Simulation summary

Calculations on KGdPo2 (R-3m) with r2SCAN+rVV10 yield a volume of 38 Å³ per atom.

With r2SCAN+rVV10 shifted to the HSE06 gap, we obtain for Tl3TbAc2Te6 (C2/m) (remark: 4f levels left out) a calculated onset above band gap of 0.96 eV, an onset of direct absorption at 10 per μm of 2.91 eV, a direct absorption at 589 nm of 0.051 per μm and an efficiency of an ideal solar cell 0.5 μm thick by direct absorption of 8.1 %.